C4H12Cl2FeO4 in P21/c was studied in r2SCAN+rVV10 and HSE06, where its ε(0) equals 4.
Ca2CoF6 in P21/c was studied in r2SCAN+U and HSE06, where its ε(0) equals 7.
Rb₃CO₃F in R3̄c was studied in r2SCAN, where its ε(0) equals 7.
RuInSr₂O₆ in P2₁/c was studied in r2SCAN and HSE06, where its ε(0) equals 20.